DFT results

Ge3 Mg1 Pd4 Y2 in P-4m2, #115 was studied in r²SCAN, where its unscreened Drude plasma energy equals 4.06 eV, its lowest unscreened intraband plasma energy over electric-field directions equals 3.25 eV, its position of the lowest plasmon resonance equals 14.60 eV, its plasmonic quality factor −ε_1/ε_2 at 633 nm equals 0.44, its opaque-surface solar absorptance α_sol equals 39 % and its fraction of daylight transmitted by a 10-nm-thick film equals 42 %.
The 189Os nuclear gamma resonance (NGR) spectrum of Ca1 O6 Os1 Tl2 in C2/m, #12 was studied in r²SCAN, where its Os isomer shift relative to a ¹⁸⁹Ir source equals -2.43 mm/s.
Within r²SCAN, Mg1 Np1 O6 Sr2 in P2_1/c, #14 is found to have a computed E_g^dir of 2.34 eV and a computed band gap in the presence of spin-orbit coupling of 1.94 eV.
Within r²SCAN, La1 Nb1 O6 Ti1 in P-31c, #163 is found to have a B_0 of 148 GPa.
Br5 Ca1 Cs1 Mn1 in C2/c, #15 was studied in r2SCAN+U+rVV10, where its electron effective mass equals 2.10 m0.
Within r²SCAN, F3 In1 Na1 in C2/m, #12 is found to have a mean atoms-in-molecules (AIM) charge on Na of 0.91 e, a mean atoms-in-molecules (AIM) charge on In of 1.52 e and a mean atoms-in-molecules (AIM) charge on F of -0.81 e.
Within r2SCAN+U shifted to the HSE06 gap, NiNpMoO6 in P-31c is found to have a computed absorption edge offset above E_g of 0.30 eV, a direct-transition absorption onset at α = 10 × 10⁴ cm⁻¹ of 1.87 eV, an α at 589 nm (direct transitions only) of 8.7 per μm and an ideal PCE at 0.5 μm absorber thickness (direct transitions only) of 21.8 %.
Within r²SCAN, Ir1 Mg3 Y3 Zn2 in P-62m, #189 is found to have a density of electronic states at ε_F of 1.02 per eV per atom.